With HSE06, we obtain for a (10-10)-oriented surface of MAX-phase Ti$_2$AlN (10.3 Å film) a work function of 3.90 eV.